First-principles data

According to r2SCAN+D3(BJ)+SOC, tetragonal SrHgIn3 (#107) has a density of electronic states g(E) within roughly 0.2 eV on either side of the Fermi level of 0.220 states/eV per atom.

According to DFT-PBEsol, tetragonal Au3BiSe4 (#121) (in the unit cell of Ag3BiSe4) has a density of electronic states g(E) within roughly 0.2 eV on either side of the Fermi level of 0.594 states/eV per atom.

According to hybrid DFT (HSE06), tetragonal Sr2Co3Sb4 (#115) has a density of electronic states g(E) within roughly 0.2 eV on either side of the Fermi level of 0.303 states/eV per atom, a near-E_F spin polarization of -18.93 % and a maximum local spin moment of 1.849 μB.

According to r2SCAN-L, tetragonal Sr2Zn3Al5 (#115) (-1.5% equibiaxial strain in (110)) (remark: doubtful) has a density of electronic states g(E) within roughly 0.2 eV on either side of the Fermi level of 0.339 states/eV per atom.

According to r2SCAN+D3(BJ), trigonal Nb2CSe2 (#164) has a density of electronic states g(E) within roughly 0.2 eV on either side of the Fermi level of 0.210 states/eV per atom.

At the DFT (LDA) level, tetragonal CaCo2Si2 (#139) shows a density of electronic states g(E) within roughly 0.2 eV on either side of the Fermi level of 0.445 states/eV per atom.

According to DFT-PBEsol, monoclinic PdCu2Sn4 (#12) has a density of electronic states g(E) within roughly 0.2 eV on either side of the Fermi level of 0.347 states/eV per atom, a G_Hill of 32.83 GPa, a Hill-averaged Young's modulus of 88.01 GPa, an isotropic Poisson ratio (VRH) of 0.340, a longitudinal wave velocity of the polycrystalline aggregate of 3.977 km s⁻¹ and an aggregate shear-wave velocity V_S of 1.956 km s⁻¹.

According to OFR2, cubic MgHfNi4 (#216) (-3.6% (001) biaxial strain, out-of-plane dimension fixed) has a density of electronic states g(E) within roughly 0.2 eV on either side of the Fermi level of 0.616 states/eV per atom, a strain-induced change in total energy of 45.59 meV per atom and an average in-plane normal stress (+ tensile, − compressive) of -16.95 GPa.

At the PBEsol+SOC level, Ti4CoAg (P4/mmm) shows a density of electronic states g(E) within roughly 0.2 eV on either side of the Fermi level of 0.675 states/eV per atom, a maximum local spin moment of 0.429 μB and a maximum on-site orbital magnetic moment (absolute value) of 0.015 μB.

According to MS2, trigonal TiRuCo2Si5 (#156) has a density of electronic states g(E) within roughly 0.2 eV on either side of the Fermi level of 0.275 states/eV per atom.

At the BLYP level, Ca2Al3Ga5 (Amm2) (+3% biaxial strain in the (010) plane) shows a density of electronic states g(E) within roughly 0.2 eV on either side of the Fermi level of 0.235 states/eV per atom.

According to LAK, orthorhombic InGa3PBi3 (#25) has a density of electronic states g(E) within roughly 0.2 eV on either side of the Fermi level of 0.084 states/eV per atom.

At the OFR2 level, monoclinic ScInCS (#10) (+1% axial strain in the [001] direction) shows a density of electronic states g(E) within roughly 0.2 eV on either side of the Fermi level of 0.147 states/eV per atom.

At the rMS-RPBEl level, tetragonal FeRhAu (#129) shows a density of electronic states g(E) within roughly 0.2 eV on either side of the Fermi level of 0.898 states/eV per atom, a near-E_F spin polarization of -17.34 % and a maximum local spin moment of 3.011 μB.

At the optB88-vdW level, orthorhombic IrCo2RuSi4 (#47) (at p = 5 GPa) shows a density of electronic states g(E) within roughly 0.2 eV on either side of the Fermi level of 0.446 states/eV per atom.

At the rev-vdW-DF2 level, trigonal TiRe2S4Se2 (#156) (at p = 4 GPa) shows a density of electronic states g(E) within roughly 0.2 eV on either side of the Fermi level of 0.745 states/eV per atom.

According to DFT-PBEsol, trigonal PtCu5Al4 (#156) (-3.6% equibiaxial strain in (0001)) (remark: doubtful) has a density of electronic states g(E) within roughly 0.2 eV on either side of the Fermi level of 0.303 states/eV per atom.

According to OFR2, tetragonal Zr4NiCu (#97) has a density of electronic states g(E) within roughly 0.2 eV on either side of the Fermi level of 1.055 states/eV per atom.

According to DFT-PBEsol, tetragonal Au2CuSb (#123) (in the unit cell of Au2CuBi) (remark: doubtful) has a density of electronic states g(E) within roughly 0.2 eV on either side of the Fermi level of 0.306 states/eV per atom.

At the mBEEF level, IrPd2Ge4 (P-1) (+2% uniaxial strain along [001]) shows a density of electronic states g(E) within roughly 0.2 eV on either side of the Fermi level of 0.319 states/eV per atom.

According to DFT-PBEsol, cubic AgTlRuF6 (#216) (remark: doubtful: the average over energy may be far from the value at the Fermi level itself, and can even change the other way) has a density of electronic states g(E) within roughly 0.2 eV on either side of the Fermi level of 0.796 states/eV per atom.

According to rVV10, Bi2O2Te (I4/mmm) has a density of electronic states g(E) within roughly 0.2 eV on either side of the Fermi level of 0.063 states/eV per atom.

According to r2SCAN+SOC, Sc6AlGaO2 (Fmmm) (-1.5% uniaxial strain along [010]) has a density of electronic states g(E) within roughly 0.2 eV on either side of the Fermi level of 0.518 states/eV per atom.

According to DFT (LDA), tetragonal TlMnOSe (#129) has a density of electronic states g(E) within roughly 0.2 eV on either side of the Fermi level of 0.526 states/eV per atom, a near-E_F spin polarization of 61.88 % and a maximum local spin moment of 3.416 μB.